{"formula": "IrRhIn2", "sg": "P4/mmm", "xc": "SevenNet-0 (machine-learned potential)", "remark": "without LO-TO splitting", "highest zone-center phonon [cm-1]": 194}
{"formula": "CSi6Sn", "sg": "Pm", "case": "-0.75% (100) biaxial strain", "xc": "GFN1-xTB (tight binding)", "remark": "without LO-TO splitting", "highest zone-center phonon [cm-1]": 616}
{"formula": "O8PbSrV2", "sg": "P-3", "xc": "DFT-PBEsol", "remark": "without LO-TO splitting", "highest zone-center phonon [cm-1]": 975}
{"formula": "Hg2MgS3", "sg": "Cc", "case": "[010] axis strained uniaxially by +3.6%", "xc": "hybrid DFT (HSE06)", "remark": "without LO-TO splitting", "highest zone-center phonon [cm-1]": 332}
{"formula": "NaGeO6I", "sg": "P312", "case": "-3% biaxial strain in the (0001) plane", "xc": "PET-OMat-S (machine-learned potential)", "remark": "without LO-TO splitting", "highest zone-center phonon [cm-1]": 696}
{"formula": "CH4", "sg": "C2/c", "case": "at 2 GPa", "xc": "rVV10", "remark": "without LO-TO splitting", "highest zone-center phonon [cm-1]": 3103}
{"formula": "AgGa2NaTe4", "sg": "I-4", "case": "-0.75% (001) biaxial strain", "xc": "DFT-PBEsol", "remark": "without LO-TO splitting", "highest zone-center phonon [cm-1]": 204}
{"formula": "S3Se2TeTi3", "sg": "R3", "xc": "DFT (LDA)", "remark": "without LO-TO splitting", "highest zone-center phonon [cm-1]": 376}
{"formula": "ordered Sn0.5Ge0.5S0.25Se0.75", "sg": "Pm", "case": "+3% (001) biaxial strain", "xc": "r2SCAN+rVV10", "remark": "without LO-TO splitting", "highest zone-center phonon [cm-1]": 263}
{"formula": "Br2CoF2K2", "sg": "C2/m", "xc": "DFT (r2SCAN)", "remark": "without LO-TO splitting", "highest zone-center phonon [cm-1]": 476}
{"formula": "HfCu3S4", "sg": "P-43m", "xc": "DFT-PBEsol", "remark": "without LO-TO splitting", "highest zone-center phonon [cm-1]": 385}
{"formula": "Cl6InTlZn", "sg": "P312", "xc": "DFT-PBEsol", "remark": "without LO-TO splitting", "highest zone-center phonon [cm-1]": 269}